Computed values

Formula	Case	Method	Remark	Result
2×1-reconstructed Si(100) with both atoms of each dimer terminated by one H apiece	inhibitor layer of 3-hexyne (bound by hexyne + H* → C6H11*), grafting density 0.8 molecules/nm², 1.18 nm² simulation cell	r²SCAN+rVV10	this layer may not form	mean C-Si bond length to the surface 1.87 Å; mean Bader (QTAIM) charge of a molecule's largest adsorbed fragment -0.70 e; change in the cell's dipole moment from the uninhibited surface (positive if its positive end points outward) 0.24 e Å
clean NiSi(010) (Pnma setting, b the shortest axis)	full inhibitor layer of (dimethylamino)trimethylsilane (bound by SiMe3(NMe2) → SiC5H14N* + ½ H2), grafting density 0.9 molecules/nm², 1.13 nm² simulation cell	r²SCAN+rVV10	another form might fill its gaps; the full layer is bonded otherwise than a lone molecule; the slab has a lower form	mean C-Si bond length to the surface 1.90 Å; mean N-Si bond length to the surface 2.02 Å; mean Bader (QTAIM) charge of a molecule's largest adsorbed fragment -0.77 e; change in the cell's dipole moment from the uninhibited surface (positive if its positive end points outward) 0.94 e Å